First-principles data

Formula, Symmetry, Case, Method, Remark, Result
bulk MgF₂ crystal, P42/mnm, etch reaction MgF2(s) + 2 CH3OH(g) → Mg(OCH3)2(g) + 2 HF(g), rev-vdW-DF2//r2SCAN+rVV10, only r2SCAN+rVV10 has a lab check's verdict, overall reaction energy per atom removed 5.17 eV
S-decorated O vacancy near the interface of amorphous HfO₂ on amorphous In₂O₃, -, "a-In₂O₃ side of interface 1, d = 2.4 Å", HISS, one site in one model; a lower structure may be missing; the passivant doesn't stay bonded at the defect; a nearby site is lower; a lower state of another sort isn't counted; includes a wider rearrangement of the stack; not checked against measurements, binding energy (positive if bound) relative to a free S atom (Fermi level at the VBM of amorphous In2O3) 12.68 eV; binding energy (positive if bound) relative to a free S atom (Fermi level at mid-gap of amorphous In2O3) 6.76 eV
dissociation of surface-bound SiCl₃OCH(CH₂N(CH₃)₂)(CH₃) into surface-bound 1-dimethylamino-2-propoxide (dmap) and SiCl₃ on Ni/Si-terminated NiSi(010) (axes b < a < c), -, dmap: 1-dimethylamino-2-propoxide, harmonic transition-state theory on optB88-vdW//rev-vdW-DF2, "the same calculation in rev-vdW-DF2 missed its lab check on barriers; the surface itself rearranges; it probably has a faster way to split; only an estimate, as no saddle converged", "log10 of the forward rate constant in s⁻¹ (200 °C) 2.1; log10 of the forward rate constant in s⁻¹ (300 °C) 3.8; log10 of the forward rate constant in s⁻¹ (400 °C) 5.1; log10 of the backward rate constant in s⁻¹ (300 °C, per site at unit coverages) -4.2; log10 of the reaction probability per collision from the gas (300 °C) -2.8"
4H-SiC, P63mc, "Mg on Si's site next to O on C's site, 4H polytype, charge +1, spin 1/2, on the hexagonal site of C and the quasi-cubic site of Si, about C1 symmetry, nucleus: Si with 4 C at 1.85 to 1.89 Å, 1.85 Å from the atom with the most spin, the lower in isotropic coupling's size of 2 such", DFT-HSE06, the isotropic part lacks core polarization, principal ²⁹Si hyperfine value (smallest in size) 28.2 MHz; principal ²⁹Si hyperfine value (middle in size) 28.6 MHz; principal ²⁹Si hyperfine value (largest in size) 29.7 MHz
polar Pca2₁ Hf₀.₅Zr₀.₅O₂ with anion-site N at 3.12% and charge-compensating O vacancies at 1.56% of the O sites, -, "ε = -2% (biaxial), (001) film, Hf₁₆Zr₁₆O₆₁N₂ SQS supercell, uniform P reversal, spacer and polar layers trading places", HSE06 on r2SCAN+rVV10 geometries, -, calculated band gap (at the transition state) 4.44 eV
the transition state of the gas-phase abstraction Rh(EtCp)(cod) + CH3 → Rh(cyclo[CH2CH2CHCHCH2CHCHCH])(EtCp) + CH4, -, "doublet path; cod: 1,5-cyclooctadiene", ωB97X-D3(BJ), -, C-H distance (breaking bond) 1.28 Å; C-H Mayer bond order (breaking bond) 0.56; C-H distance (forming bond) 1.44 Å; C-H Mayer bond order (forming bond) 0.48
amorphous indium gallium zinc oxide with an atomic ratio of In:Ga:Zn = 5:1:6, -, "In atom (bonded to 6 O at 2.07 to 2.58 Å), undefected host, quenched structure no. 6", HSE06 on r2SCAN geometries, "such values missed their lab check, which had only other elements; a learned potential made the glass", quadrupole coupling C_Q of ¹¹⁵In 260 MHz
Ge_i in amorphous Ru₃₇Ta₃₇N₂₆, -, "starting positions at the largest voids, after relaxation, mean over sites", DFT-r2SCAN, a learned potential made the glass, Bader charge of Ge (at rest) -0.45 e; Bader volume of Ge (at rest) 17.0 Å³; magnetic moment of Ge (at rest) 0 μB; distance from Ge to its nearest atom (at rest) 2.46 Å
M-phase (P21/c) Hf₀.₅Zr₀.₅O₂ (111) film with 6 layers of metal ions and vacuum on both sides, -, "Hf and Zr in alternate planes, bare, doped with 1 Ge for Hf per 49 Å² cell, dopants in the outermost cation layer", r2SCAN+rVV10, this method missed its lab check; includes a lasting rearrangement of the host, segregation energy from the film's middle (negative if favorable) -0.912 eV per Ge
a-HfO₂, -, "reaction Hf-O + H2S → Hf-SH + H-O of one molecule with one Hf-O bond, single typical site: bond length 2.48 Å, Hf under attack with 7 O neighbors, departing O with 3 Hf neighbors and angles to the bond of 96° and 138°", r2SCAN+rVV10, this method missed its lab check on reaction energies; a learned potential made the glass; other bonds change too; the search is unsure in glasses with a metal; the molecule falls apart with no barrier; the attacked bond doesn't fully break; includes a lasting rearrangement of the glass, "free energy of reaction (each gas at 1 bar, 25 °C) 2.85 eV; free energy of reaction (each gas at 1 bar, 400 °C) 3.55 eV; free energy of reaction (each gas at 1 bar, 900 °C) 4.43 eV"
Si–O bond cleavage by aqueous HF₂⁻ in the low-k organosilicate cluster model Si(CH₃)(OH)₂-OSiH₃, -, "no extra explicit H2O, [etchant] = 1 M, associative mechanism", ωB97M-V/SMD//B3LYP-D4, this method missed its lab check; with so few waters the barrier may be far off, gas-phase electronic part of the Gibbs energy barrier at 25 °C 42.1 kJ/mol; continuum solvation part of the Gibbs energy barrier at 25 °C -5.0 kJ/mol; zero-point part of the Gibbs energy barrier at 25 °C 3.0 kJ/mol; thermal enthalpy part of the Gibbs energy barrier at 25 °C -1.1 kJ/mol; entropic (-TΔS) part of the Gibbs energy barrier at 25 °C 3.8 kJ/mol
"Sr-doped, O-deficient tetragonal Hf₀.₅Zr₀.₅O₂ (P42/nmc) with Sr on 3.12% of cation sites and compensating vacancies on 1.56% of O sites", -, "Zr₁₆Hf₁₅SrO₆₃ SQS supercell, one configuration, matched to the polar phase's (111) plane at +2% biaxial strain, own lowest-energy orientation", HSE06 on r2SCAN+rVV10 geometries, "not checked against measurements; the tetragonal cell is distorted, and is tetragonal only on average", highest filled level relative to the polar Pca21 film's (aligned at the anions) -0.04 eV; lowest empty level relative to the polar Pca21 film's (aligned at the anions) 0.49 eV
clean Mo(110), -, "surface Mo atom (bonded to H and 10 Mo, and to Al of the adsorbate; 0.1 Å above the adsorbate-free surface's top heavy atom; one of 3 alike) beside reacted AlH3(NMe3) (split into C3H11AlN (on Mo) and H (on Mo)), surface coverage 0.89 nm⁻²", r2SCAN on r2SCAN+rVV10 geometries, other products may be lower, "Bader charge of Mo (ground state) -0.02 e; Bader charge of Mo (with the core hole, counting its charge) -0.51 e; range of the initial-state Mo 3d5/2 shifts over the like atoms (highest less lowest) 0.09 eV"
SrTiO₃-based perovskite alloy with 4 Ba on the Sr sublattice and 4 Hf on the Ti sublattice per 8 formula units, -, "Cc (No. 9), one stress-free SQS cell, pseudocubic setting with a ≤ b ≤ c", DFT-PBEsol, not checked against measurements, lattice constant a 4.025 Å; lattice constant b 4.043 Å; lattice constant c 4.043 Å; volume per formula unit 65.81 Å³; mean bond angle at the anions that join octahedra 168.6 degrees; largest deviation of a cell angle from 90° 0.1 degrees
beta-silicon nitride, P6₃/m, "complex of silicon-site carbon and silicon-site aluminum, net magnetization 1 μB (q = -2), 0 μB (q = -3)", DD-r2SCAN, the pair isn't bound at some charges; such values missed their lab check, emission width at 0 K (hole capture at charge -3) 0.86 eV
first transition state in the aqueous cleavage of the Si-H bond of Si-H on the dimer of a nine-atom cage cut from Si(100) and capped with H (a cluster model of silicon) by HF2⁻ with NH4⁺, -, "3 further explicit waters, etchant at 1 mol/L, its parts already together, associative path; at this point: Si-F forms and 2 H transfers", ωB97M-V/SMD//B3LYP-D4, the vibrations don't confirm a saddle, Si-H Wiberg bond order (bond to the leaving group) 0.89; intrinsic atomic orbital charge on the central Si 0.47 e; intrinsic atomic orbital charge on the leaving H -0.16 e; Si-F Wiberg bond order (forming bond) 0.33